| Crystal | Space group | Functional | Hole effective mass (harmonic mean over directions) [m_0] |
|---|---|---|---|
| Cs2ZrBr3I3 | R3m, #160 | DFT (PBEsol) | 0.682 |
| ordered Sn0.5Si0.5C | R3m, #160 | r2SCAN meta-GGA | 0.402 |